- V5GaGe2 (space group I4/mcm), (101) surface, 4.3 Å film: HSE (remark: doubtful: it includes the strain energy of another functional's geometry) surface formation energy 2.0 J/m^2
- InGa2P2Sb (space group Cm), (010) surface, 4.1 Å film: PET-OMAD-S (machine-learned potential) surface formation energy 0.5 J/m^2
- orthorhombic Hf₂Zn₂Ga(110) slab (space group Cmmm), 8.0 Å film: r²SCAN surface formation energy 2.1 J/m^2
- trigonal Ti₆NO₂(112̄0) slab (space group P3̄1m), 5.1 Å film: r2SCAN+D3(BJ) surface formation energy 3.2 J/m^2
- TaSi2C3 (space group Cmc21), (110) surface, 14.7 Å film: r²SCAN surface formation energy 2.5 J/m^2
- orthorhombic PdSn(110) slab (space group Pnma), 6.6 Å film: r2SCAN+SOC (remark: doubtful: it includes the strain energy of another functional's geometry) surface formation energy 1.2 J/m^2
- tetragonal Ni₄Zn(101) slab (space group I4/m), 8.9 Å film: HSE (remark: doubtful: it includes the strain energy of another functional's geometry) surface formation energy 1.6 J/m^2
- rhombohedral Cs₅CuBi₂(112̄0) slab (space group R3̄m), 12.9 Å film: GGA-PBEsol surface formation energy 0.2 J/m^2
- monoclinic YAu₃Ga₂(100) slab (space group C2/m), 22.9 Å film: GGA-PBEsol surface formation energy 1.2 J/m^2
- monoclinic Cs₂AuCdO(010) slab (space group P2₁/m), 9.7 Å film: HSE (remark: doubtful: it includes the strain energy of another functional's geometry) surface formation energy 0.2 J/m^2
- ZrGe (space group Cmcm), (010) surface, 15.1 Å film: HSE (remark: doubtful: it includes the strain energy of another functional's geometry) surface formation energy 1.6 J/m^2
- orthorhombic BaBF₅(100) slab (space group Pmn2₁), 7.4 Å film: PBEsol+D3 (remark: doubtful: it includes the strain energy of another functional's geometry) surface formation energy 0.6 J/m^2
- SrCa2O3 (space group P-3m1), (10-10) surface, 9.0 Å film: r²SCAN surface formation energy 2.0 J/m^2
- rhombohedral Ti₂Se₃(101̄1) slab (space group R3̄c), 10.3 Å film: PET-OMAD-S (machine-learned potential) surface formation energy 0.9 J/m^2
- rhombohedral Ta₆Mo(101̄0) slab (space group R3̄), 10.5 Å film: HSE (remark: doubtful: it includes the strain energy of another functional's geometry) surface formation energy 2.9 J/m^2
- monoclinic TiSnS₄(001) slab (space group P2₁/c), 6.1 Å film: r²SCAN surface formation energy -0.1 J/m^2
- monoclinic Ba₃LaO₄(010) slab (space group C2/m), 9.4 Å film: vdW-DF-cx (remark: doubtful: it includes the strain energy of another functional's geometry) surface formation energy 1.2 J/m^2
- Ta2Pd4Au3 (space group C2/m), (001) surface, 16.3 Å film: MACE-MPA-0 (machine-learned potential) surface formation energy 1.3 J/m^2
- cubic YScAgZn(110) slab (space group F4̄3m), 9.8 Å film: AM05 (remark: doubtful: it includes the strain energy of another functional's geometry) surface formation energy 1.3 J/m^2
- thortveitite-type Ca2As2O7 (space group C2/m), (110) surface, 5.5 Å film: PBEsol+D3(BJ) (remark: doubtful: it includes the strain energy of another functional's geometry) surface formation energy 1.0 J/m^2
- monoclinic Pt₇Ag₄(001) slab (space group C2/m), 6.7 Å film: GGA-PBEsol surface formation energy 1.8 J/m^2
- tetragonal ScPd₂In₇(100) slab (space group I4/mmm), 9.0 Å film: LDA (remark: doubtful: it includes the strain energy of another functional's geometry) surface formation energy 1.1 J/m^2
- rhombohedral Mn₂Fe₄Co(112̄0) slab (space group R3m), 6.1 Å film: r2SCAN+rVV10 (remark: doubtful: it includes the strain energy of another functional's geometry) surface formation energy 2.4 J/m^2
- monoclinic OsBiSe(010) slab (space group P2₁/c), 16.0 Å film: rev-vdW-DF2 (remark: doubtful: it includes the strain energy of another functional's geometry) surface formation energy 1.1 J/m^2
- monoclinic La₂AgF₈(010) slab (space group C2/m), 16.9 Å film: HSE (remark: doubtful: it includes the strain energy of another functional's geometry) surface formation energy 0.4 J/m^2
- monoclinic K₂CdCl₄(100) slab (space group C2/m), 5.7 Å film: r2SCAN+D3(BJ) surface formation energy 0.3 J/m^2
- monoclinic ZnBi₂O₄(010) slab (space group C2/m), 6.8 Å film: r2SCAN+rVV10 surface formation energy 0.8 J/m^2
- orthorhombic Sc₂InN₃(001) slab (space group Pmmn), 9.6 Å film: BEEF-vdW (remark: doubtful: it includes the strain energy of another functional's geometry) surface formation energy 1.6 J/m^2
- cubic magnesium germanide(110) slab, 11.2 Å film: GGA-PBEsol surface formation energy 0.9 J/m^2
- monoclinic NbW₄(110) slab (space group C2/m), 12.7 Å film: optB88-vdW (remark: doubtful: it includes the strain energy of another functional's geometry) surface formation energy 3.6 J/m^2
- Ni8SnAs2 (space group P-1), (100) surface, 12.3 Å film: LDA (remark: doubtful: it includes the strain energy of another functional's geometry) surface formation energy 1.7 J/m^2
- tetragonal ytterbium nickel borocarbide(100) slab (space group I4/mmm), 5.2 Å film: HSE (remark: doubtful: it includes the strain energy of another functional's geometry) surface formation energy 1.9 J/m^2